Pb2SeS (P4/mmm) by PBE (remark: doubtful: it includes the strain energy of another functional's geometry) -> alloy formation enthalpy from the Fm-3m parent compounds PbSe and PbS 11.95 meV atom⁻¹